Simulation summary

Task: estimate the harmonic transition-state theory on rev-vdW-DF2 result for the reaction N2H4* + O* → NH2NH* + OH* on Mo(321) (remark: this method missed its lab check on barriers; the barrier may be too low, as DFT didn't follow the whole path).
Answer: log10 of the forward rate constant in s⁻¹ (200 °C, per site at unit coverages) 9.0, log10 of the forward rate constant in s⁻¹ (300 °C, per site at unit coverages) 9.6, log10 of the forward rate constant in s⁻¹ (400 °C, per site at unit coverages) 10.0 and log10 of the backward rate constant in s⁻¹ (300 °C, per site at unit coverages) 6.4

Task: estimate the harmonic transition-state theory on optB88-vdW//rev-vdW-DF2 result for the decomposition of adsorbed IrF to Ir and F adatoms on Ir(111) precovered with 16.5 × 10¹⁴ Si atoms/cm² (simulation cell of 1.03 nm² in the surface plane) (remark: the same calculation in rev-vdW-DF2 missed its lab check on clean surfaces' barriers; the surface itself rearranges; the layer rearranges into a lower form than its reference; the layer has a lower arrangement that the search missed; the barrier may be far too high, as the path may not begin at the reactant's lowest pose; counts from the reactant's rearranged layer; the top may be too high, as its layer is in a higher form than the reactant's; the layer is metastable).
Answer: log10 of the forward rate constant in s⁻¹ (200 °C) 5.5, log10 of the forward rate constant in s⁻¹ (300 °C) 6.7 and log10 of the forward rate constant in s⁻¹ (400 °C) 7.6

Q: What does harmonic transition-state theory on RPBE//rev-vdW-DF2 give for *CH3CH2I → *C2H5 + *I over Ru(0001) (remark: further bonds break past the saddle)?
A: The log10 of the forward rate constant in s⁻¹ (200 °C) is 12.0, the log10 of the forward rate constant in s⁻¹ (300 °C) is 12.2, the log10 of the forward rate constant in s⁻¹ (400 °C) is 12.4, the log10 of the backward rate constant in s⁻¹ (300 °C, per site at unit coverages) is 0.9 and the log10 of the reaction probability per collision from the gas (300 °C) is -0.6.

Task: estimate the harmonic transition-state theory on optB88-vdW//rev-vdW-DF2 result for chain-C6(ad) → 2 CCC(ad) on rhodium (111) (chain-C6: a chain of bare carbon atoms) (remark: the same calculation in rev-vdW-DF2 missed its lab check on barriers; the surface itself rearranges).
Answer: log10 of the forward rate constant in s⁻¹ (200 °C) -5.0, log10 of the forward rate constant in s⁻¹ (300 °C) -2.1, log10 of the forward rate constant in s⁻¹ (400 °C) 0.0 and log10 of the backward rate constant in s⁻¹ (300 °C, per site at unit coverages) 1.7

Q: What does harmonic transition-state theory on rev-vdW-DF2 give for the decomposition of chemisorbed or physisorbed NH2N to surface-bound NHN and H on N/Ti-terminated TiN(100) (remark: this method missed its lab check on barriers)?
A: The log10 of the forward rate constant in s⁻¹ (200 °C) is 4.0, the log10 of the forward rate constant in s⁻¹ (300 °C) is 5.5, the log10 of the forward rate constant in s⁻¹ (400 °C) is 6.6 and the log10 of the backward rate constant in s⁻¹ (300 °C, per site at unit coverages) is 6.2.